Calculated properties

compound, case, functional, remark, result
H3PO4-assisted Si-O hydrolysis step in aqueous etching of SiGe (modeled by the SiH(GeH3)2-OH cluster), "3 added explicit waters, c(etchant) = 1 mol/L, along the associative path", LC-ωPBE-D3(BJ)/SMD//B3LYP-D4, this method missed its lab check; the change with temperature is unreliable, "log₁₀(k_TST/s⁻¹) per bond (80 °C, [etchant] = 1 M) 1.9; log₁₀(k_TST/s⁻¹) per bond (160 °C, [etchant] = 1 M) 2.1"
aqueous-phase reaction GaCl2(H2O)-NHGa(OH)2(H2O) + H2O2 breaking the Ga-N bond but not the O-O bond of H2O2 (cluster model of GaN), "3 additional explicit water molecules, 1 M etchant, pathway in which the metal first binds the incoming group", PBE0-D3(BJ)/SMD//B3LYP-D4, "this method missed its lab check; the change with temperature is unreliable; the metal has fewer neighbors than in many solids, so may react far more easily than its film; the metal may hold too few waters; ωB97M-V's barriers on metals are below measured ones; forms with a further bridge, which can be much lower, were left out", "log₁₀(k_TST/s⁻¹) per bond (80 °C, [etchant] = 1 M) -0.6"
silicon nitride wet-etch step in which aqueous HF with HCl breaks the Si-N bond of the model cluster Si(OH)F2-NHSiH3, "3 extra explicit H2O, [preassociated etchant] = 1 M, associative mechanism", DLPNO-CCSD(T)/CBS//B3LYP-D4 plus ωB97M-V/SMD solvation, this method missed its lab check; the change with temperature is unreliable; ωB97M-V's Si-N barriers are far below those from measured etch rates, decadic logarithm of the Eyring–Polanyi rate per bond in s⁻¹ at 80 °C with the pre-formed etchant complex at 1 mol dm⁻³ 5.5
Si–O bond cleavage in SiF3-OZr(OH)3 (zirconium silicate cluster model) by H3PO4 in aqueous solution, "3 added explicit waters, c(etchant) = 1 mol/L, along the associative path", LC-ωPBE-D3(BJ)/SMD//B3LYP-D4, "this method missed its lab check; the change with temperature is unreliable; rough, as its top isn't a saddle; the metal has fewer neighbors than in many solids, so may react far more easily than its film; the metal may hold too few waters; forms with a further bridge, which can be much lower, were left out", "log₁₀(k_TST/s⁻¹) per bond (80 °C, [etchant] = 1 M) 3.5; log₁₀(k_TST/s⁻¹) per bond (160 °C, [etchant] = 1 M) 5.4"
the aqueous cleavage of the Si-Sn bond of SiH2(OH)-SnH3 (a cluster model of SiGeSn) by F⁻, "3 further explicit waters, etchant at 1 mol/L, associative path", ωB97M-V/C-PCM//B3LYP-D4, "this method missed its lab check; the change with temperature is unreliable; rough, as its top isn't a saddle", "log₁₀(k_TST/s⁻¹) per bond (80 °C, [etchant] = 1 M) 7.1"
"peroxyacetic acid oxidation of the Ge-Ge bond in Ge(SiH3)2(OH)-GeH3, a cluster model of SiGe, in water", "one-step oxidation, [etchant] = 1 M, 3 extra explicit H2O", ωB97M-V/C-PCM//B3LYP-D4, this method missed its lab check; ωB97M-V's barriers for Ge and SiGe are far above those from measured etch rates, "log₁₀(k_TST/s⁻¹) per bond (25 °C, [etchant] = 1 M) -9.5"
"Ga–O bond scission in Ga(OH)2(H2O)–OZn(OH)(H2O)2 (cluster model of In-, Ga-, Zn- or Sn-based oxides like IGZO or ITO) by HCl in water", "extra explicit H2O: 3, etchant: 1 mol/L, preassociated, pathway: metal binds incoming ligand first", r2SCAN-D4/SMD//B3LYP-D4, "this method missed its lab check; the change with temperature is unreliable; the metal has fewer neighbors than in many solids, so may react far more easily than its film; the metal may hold too few waters; ωB97M-V's barriers on metals are below measured ones; forms with a further bridge, which can be much lower, were left out", decadic logarithm of the Eyring–Polanyi rate per bond in s⁻¹ at 80 °C with the pre-formed etchant complex at 1 mol dm⁻³ 5.7
wet-chemical oxidation of the Ge-H bond in a Ge(GeH3)(SiH3)2-H cluster representing SiGe by aqueous HO2⁻, "one-step oxidation, [etchant] = 1 M, 3 extra explicit H2O", r2SCAN-D4/SMD//B3LYP-D4, this method missed its lab check; the change with temperature is unreliable; ωB97M-V's barriers for Ge and SiGe are far above those from measured etch rates, "log₁₀(k_TST/s⁻¹) per bond (80 °C, [etchant] = 1 M) 0.5"
Si–Ge bond oxidation in Si(GeH3)(OH)F-GeH3 (SiGe cluster model) by aqueous H2O2, "reactants plus 3 explicit H2O, etchant conc. 1 M, multistep oxidative route", r2SCAN-D4/SMD//B3LYP-D4, this method missed its lab check; the change with temperature is unreliable; ωB97M-V's barriers for Ge and SiGe are far above those from measured etch rates, "log₁₀(k_TST/s⁻¹) per bond (80 °C, [etchant] = 1 M) 5.6"
aqueous-phase scission of the Si-C linkage by NH2O⁻ in the Si(OH)F2-CH3 cluster representing an organosilicate low-κ dielectric, "3 added explicit waters, c(etchant) = 1 mol/L, along the associative path", PBE0-D3(BJ)/SMD//B3LYP-D4, this method missed its lab check; the change with temperature is unreliable, "log₁₀(k_TST/s⁻¹) per bond (80 °C, [etchant] = 1 M) -4.9"
the aqueous oxidation of the Ga-P bond of Ga(OH)2(H2O)-PH2 (a cluster model of GaP) by H2O2, "3 further explicit waters, etchant at 1 mol/L, multistep oxidation", PBE0-D3(BJ)/SMD//B3LYP-D4, "this method missed its lab check; the change with temperature is unreliable; the metal has fewer neighbors than in many solids, so may react far more easily than its film; the metal may hold too few waters; ωB97M-V's barriers on metals are below measured ones", "log₁₀(k_TST/s⁻¹) per bond (80 °C, [etchant] = 1 M) -1.4"
the aqueous cleavage of the Al-As bond of Al(OH)2(H2O)-AsH2 (a cluster model of AlAs) by water, "3 further explicit waters, in pure water, hydrolysis", PBE0-D3(BJ)/SMD//B3LYP-D4, "this method missed its lab check; the change with temperature is unreliable; the metal has fewer neighbors than in many solids, so may react far more easily than its film; the metal may hold too few waters; ωB97M-V's barriers on metals are below measured ones", log10 of the Eyring rate constant per bond (s⁻¹) in pure water at 80 °C 6.5; log10 of the Eyring rate constant per bond (s⁻¹) in pure water at 160 °C 7.6
wet-chemical oxidation of silicon by an aqueous HCl/H2O2 mixture as modeled at the Si-Si bond of the SiH2(OH)-SiH3 cluster, "3 extra explicit H2O, preassociated etchant at 1 mol/L, multistep oxidation", r2SCAN-D4/SMD//B3LYP-D4, this method missed its lab check; the change with temperature is unreliable, decadic logarithm of the Eyring–Polanyi rate per bond in s⁻¹ at 80 °C with the pre-formed etchant complex at 1 mol dm⁻³ 4.1
wet-chemical oxidation of silicon by an aqueous NH3/H2O2 mixture as modeled at the Si-Si bond of the Si(SiH3)3-SiH3 cluster, "3 extra explicit H2O, preassociated etchant at 1 mol/L, multistep oxidation", r2SCAN-D4/SMD//B3LYP-D4, this method missed its lab check; the change with temperature is unreliable, decadic logarithm of the Eyring–Polanyi rate per bond in s⁻¹ at 80 °C with the pre-formed etchant complex at 1 mol dm⁻³ 2.4
wet-etch step in which HF and H3O⁺ in water jointly break the Si-Ge bond of the SiGe cluster model Si(OH)3-GeH3, "3 extra explicit H2O, [preassociated etchant] = 1 M, associative mechanism", LC-ωPBE-D3(BJ)/SMD//B3LYP-D4, this method missed its lab check; the change with temperature is unreliable; ωB97M-V's barriers for Ge and SiGe are far above those from measured etch rates, decadic logarithm of the Eyring–Polanyi rate per bond in s⁻¹ at 80 °C with the pre-formed etchant complex at 1 mol dm⁻³ -3.0
"breaking of the Ge-O bond in a cluster model of GeO2, Ge(OH)3-OGe(OH)3, on reaction with OH⁻ in the aqueous phase", "6 added explicit waters, c(etchant) = 1 mol/L, along the associative path", LC-ωPBE-D3(BJ)/SMD//B3LYP-D4, this method missed its lab check; the change with temperature is unreliable, "log₁₀(k_TST/s⁻¹) per bond (80 °C, [etchant] = 1 M) 10.1"
aqueous cleavage of the Si-As bond of SiH2(OH)-AsH2 (a cluster model of arsenic-doped silicon) by HF with H3O⁺, "3 extra explicit H2O, [preassociated etchant] = 1 M, associative mechanism", r2SCAN-D4/SMD//B3LYP-D4, this method missed its lab check; the change with temperature is unreliable, decadic logarithm of the Eyring–Polanyi rate per bond in s⁻¹ at 80 °C with the pre-formed etchant complex at 1 mol dm⁻³ 3.6
aqueous-phase Si–O bond cleavage by H2O in a Si(CH3)(OH)2-OSiH3 cluster model of low-k organosilicate glass, "no further explicit waters, etchant at 1 mol/L, associative path", DLPNO-CCSD(T)/CBS//B3LYP-D4 plus ωB97M-V/SMD solvation, this method missed its lab check; the change with temperature is unreliable, log10 of the Eyring rate constant per bond (s⁻¹) in pure water at 80 °C -11.6; log10 of the Eyring rate constant per bond (s⁻¹) in pure water at 160 °C -8.0
the aqueous oxidation of the Si-H bond of SiH(SiH3)2-H (a cluster model of silicon) by HO2⁻, "4 further explicit waters, etchant at 1 mol/L, multistep oxidation", PBE0-D3(BJ)/SMD//B3LYP-D4, this method missed its lab check; the change with temperature is unreliable, "log₁₀(k_TST/s⁻¹) per bond (80 °C, [etchant] = 1 M) 1.2"
Ge–Si bond oxidation in GeH(SiH3)(OH)-SiH3 (SiGe cluster model) by aqueous H2SO5, "3 extra explicit H2O, preassociated etchant at 1 mol/L, concerted oxidation", r2SCAN-D4/SMD//B3LYP-D4, this method missed its lab check; the change with temperature is unreliable; ωB97M-V's barriers for Ge and SiGe are far above those from measured etch rates, decadic logarithm of the Eyring–Polanyi rate per bond in s⁻¹ at 80 °C with the pre-formed etchant complex at 1 mol dm⁻³ 3.2; decadic logarithm of the Eyring–Polanyi rate per bond in s⁻¹ at 130 °C with the pre-formed etchant complex at 1 mol dm⁻³ 3.2
reaction of the F⁻ anion with the silicon nitride model compound Si(NH2)3-NH2 to break the Si–N bond under aqueous conditions, "2 added explicit waters, c(etchant) = 1 mol/L, along the associative path", DLPNO-CCSD(T)/CBS//B3LYP-D4 plus ωB97M-V/SMD solvation, this method missed its lab check; the change with temperature is unreliable; ωB97M-V's Si-N barriers are far below those from measured etch rates, "log₁₀(k_TST/s⁻¹) per bond (80 °C, [etchant] = 1 M) 1.2"
"cleavage by F⁻ with NH4⁺ of the Si–N bond of Si(OSiH3)2(NH2)–NHSiH3, a silicon oxynitride cluster, in aqueous medium", "3 extra explicit H2O, [preassociated etchant] = 1 M, associative mechanism", LC-ωPBE-D3(BJ)/SMD//B3LYP-D4, this method missed its lab check; the change with temperature is unreliable; ωB97M-V's Si-N barriers are far below those from measured etch rates, decadic logarithm of the Eyring–Polanyi rate per bond in s⁻¹ at 80 °C with the pre-formed etchant complex at 1 mol dm⁻³ 4.4
the aqueous cleavage of the Al-O bond of Al(OH)F(H2O)-OAl(OH)2(H2O) (a cluster model of Al2O3) by HF with H3O⁺, "3 further explicit waters, etchant at 1 mol/L, its parts already together, a path on which the metal first binds the new group", LC-ωPBE-D3(BJ)/SMD//B3LYP-D4, "this method missed its lab check; the change with temperature is unreliable; the metal has fewer neighbors than in many solids, so may react far more easily than its film; the metal may hold too few waters; ωB97M-V's barriers on metals are below measured ones; forms with a further bridge, which can be much lower, were left out", decadic logarithm of the Eyring–Polanyi rate per bond in s⁻¹ at 80 °C with the pre-formed etchant complex at 1 mol dm⁻³ 7.6
"aqueous cleavage of the Ga-O bond of Ga(OH)2(H2O)-OSn(OH)3 (a cluster model of an oxide of In, Ga, Zn or Sn, such as IGZO or ITO) by H2O2 (keeping its O-O bond)", "3 additional explicit water molecules, 1 M etchant, pathway in which the metal first binds the incoming group", LC-ωPBE-D3(BJ)/SMD//B3LYP-D4, "this method missed its lab check; the change with temperature is unreliable; the metal has fewer neighbors than in many solids, so may react far more easily than its film; the metal may hold too few waters; ωB97M-V's barriers on metals are below measured ones; forms with a further bridge, which can be much lower, were left out", "log₁₀(k_TST/s⁻¹) per bond (80 °C, [etchant] = 1 M) 6.2"
"the aqueous cleavage of the Si-C bond of Si(OH)3-CF3 (a cluster model of a low-k film, as made or after a plasma) by water", "3 further explicit waters, in pure water, associative path", r2SCAN-D4/SMD//B3LYP-D4, this method missed its lab check; the change with temperature is unreliable, log10 of the Eyring rate constant per bond (s⁻¹) in pure water at 80 °C -1.7; log10 of the Eyring rate constant per bond (s⁻¹) in pure water at 160 °C -0.7
the aqueous cleavage of the B-O bond of [BF3-OSiH3]⁻ (a cluster model of borosilicate glass) by acid hydrolysis with H3O⁺, "3 further explicit waters, etchant at 1 mol/L, direct path with no adduct", ωB97M-V/C-PCM//B3LYP-D4, this method missed its lab check; the change with temperature is unreliable, "log₁₀(k_TST/s⁻¹) per bond (80 °C, [etchant] = 1 M) -1.1; log₁₀(k_TST/s⁻¹) per bond (160 °C, [etchant] = 1 M) 0.2"
Si-H bond oxidation of SiH3-H by H2O2/NH3 in water, "3 extra explicit H2O, preassociated etchant at 1 mol/L, multistep oxidation", r2SCAN-D4/SMD//B3LYP-D4, this method missed its lab check; the change with temperature is unreliable, decadic logarithm of the Eyring–Polanyi rate per bond in s⁻¹ at 80 °C with the pre-formed etchant complex at 1 mol dm⁻³ 2.0
"aqueous cleavage of the Zn-O bond of Zn(OH)(H2O)2-OSn(OH)3 (a cluster model of an oxide of In, Ga, Zn or Sn, such as IGZO or ITO) by HF with H3O⁺", "extra explicit H2O: 3, etchant: 1 mol/L, preassociated, pathway: metal binds incoming ligand first", PBE0-D3(BJ)/SMD//B3LYP-D4, "this method missed its lab check; the change with temperature is unreliable; the metal has fewer neighbors than in many solids, so may react far more easily than its film; the metal may hold too few waters; ωB97M-V's barriers on metals are below measured ones; forms with a further bridge, which can be much lower, were left out", decadic logarithm of the Eyring–Polanyi rate per bond in s⁻¹ at 80 °C with the pre-formed etchant complex at 1 mol dm⁻³ 8.3
the aqueous cleavage of the Ge-Ge bond of Ge(GeH3)(OH)2-GeH3 (a cluster model of germanium) by HF, "no further explicit waters, etchant at 1 mol/L, direct path with no adduct", LC-ωPBE-D3(BJ)/SMD//B3LYP-D4, this method missed its lab check; the change with temperature is unreliable; ωB97M-V's barriers for Ge and SiGe are far above those from measured etch rates, "log₁₀(k_TST/s⁻¹) per bond (80 °C, [etchant] = 1 M) -14.5"
"acidic Si–O hydrolysis (cluster: Si(CH3)F2-OSiH3, model for: low-k SiCOH, etchant: aq. H3O⁺)", "3 added explicit waters, c(etchant) = 1 mol/L, along the associative path", LC-ωPBE-D3(BJ)/SMD//B3LYP-D4, "this method missed its lab check; the change with temperature is unreliable; probably too high, as the hydronium must stay beside the bond", "log₁₀(k_TST/s⁻¹) per bond (80 °C, [etchant] = 1 M) -3.1; log₁₀(k_TST/s⁻¹) per bond (160 °C, [etchant] = 1 M) -2.1"
aqueous cleavage of the Ge-O bond of Ge(GeH3)3-OGeH3 (a cluster model of germanium's native oxide) by acid hydrolysis with H3O⁺, "3 added explicit waters, c(etchant) = 1 mol/L, along the associative path", r2SCAN-D4/SMD//B3LYP-D4, "this method missed its lab check; the change with temperature is unreliable; rough, as its top isn't a saddle", "log₁₀(k_TST/s⁻¹) per bond (80 °C, [etchant] = 1 M) 5.0; log₁₀(k_TST/s⁻¹) per bond (160 °C, [etchant] = 1 M) 4.8"
aqueous Si-Si bond oxidation reaction SiF3-SiH2SiH3 + H2O2 (cluster model of silicon), "reactants plus 3 explicit H2O, etchant conc. 1 M, multistep oxidative route", ωB97M-V/C-PCM//B3LYP-D4, this method missed its lab check; the change with temperature is unreliable, "log₁₀(k_TST/s⁻¹) per bond (80 °C, [etchant] = 1 M) 1.1"